{"formula": "CsRbSnI6", "sg": "F-43m", "xc": "DFT (r2SCAN)", "remark": "doubtful: the cell and its end members may not have kept one structure", "ΔH_mix relative to Cs₂SnI₆ (Fm3̄m) and Rb₂SnI₆ (Fm3̄m) [meV per atom]": 0.461}